Ru(PF₃)₃ on the Ru/Si-terminated CsCl-type RuSi(110) surface | r²SCAN+rVV10//rev-vdW-DF2 (remark: the same calculation in rev-vdW-DF2 missed its lab check) | formation energy (against Ru(s), HF(g), PH3(g) and H2(g)): -8.60 eV
O_i in a-In-Ga-Zn-O (In:Ga:Zn = 2:1:2), at a site where it rests at charge 0 as a peroxide ion, with O bonded to Ga at 1.98 Å, In at 2.24 Å, and O bonded to Zn at 1.95 Å, Zn at 1.99 Å, Fermi level at the conduction band minimum, against ½O2 | DD-PBE0 (remark: a learned potential made the glass; not checked against measurements, and a related check on crystals missed; a single hole may be bound too weakly; one site in one model; a lower form of another sort isn't counted) | formation energy (charge -1): 0.26 eV
RuO₃(OH)* on Ru(101̄5) | rev-vdW-DF2 (remark: this method missed its lab check) | formation energy (against Ru(s), H2O(g) and H2(g)): -0.67 eV
F_i in a-In-Ga-Zn-O (In:Ga:Zn = 1:2:1), at a site where it rests at charge -1 as a fluoride ion, with F bonded to Ga at 2.16 Å, Zn at 2.17 Å, In at 2.31 Å, Fermi level at the conduction band minimum, against ½F2 | HSE (remark: a learned potential made the glass; not checked against measurements; one site in one model; includes a lasting rearrangement of the glass) | formation energy (charge -1): -2.95 eV
IrH(CO)* on Ir(111) | optB88-vdW//rev-vdW-DF2 (remark: the same calculation in rev-vdW-DF2 missed its lab check) | formation energy (against Ir(s), CH4(g), H2O(g) and H2(g)): 1.51 eV
O_i in a-In-Ga-Zn-O (In:Ga:Zn = 2:3:1), at a site where it rests at charge 0 as a peroxide ion, with O bonded to In at 2.12 Å, In at 2.19 Å, and O bonded to Ga at 2.00 Å, Ga at 2.03 Å, Fermi level at the conduction band minimum, against ½O2 | HISS (remark: a learned potential made the glass; not checked against measurements, and a related check on crystals missed; one site in one model) | formation energy (charge 0): 1.08 eV | formation energy (charge -2): -2.37 eV
substitutional N at the O site in low-density amorphous InGaZnO₄ (ρ = 5.24 g/cm³), at an O site originally bonded to Ga at 1.83 Å, Zn at 1.98 Å, In at 2.05 Å, Fermi level at the conduction band minimum, against ½N2 and ½O2 | DD-PBE0 (remark: a learned potential made the glass; not checked against measurements, and a related check on crystals missed; one site in one model) | formation energy (charge +1): 7.13 eV | formation energy (charge -1): 3.21 eV
Ga_Hf defect near the interface between amorphous HfO₂ and the amorphous InGaZn₄O₇ beneath it, 0.7 Å into the amorphous HfO2 from interface 1, at a site bonded to 5 O, Fermi level at the VBM of amorphous InGaZn4O7, against α-Ga and hcp Hf | HSE (remark: one site in one model; a hybrid's energy for a metal is a doubtful reference; not checked against measurements) | formation energy (charge +1): 4.85 eV | formation energy (charge 0): 6.35 eV | formation energy (charge -1): 7.42 eV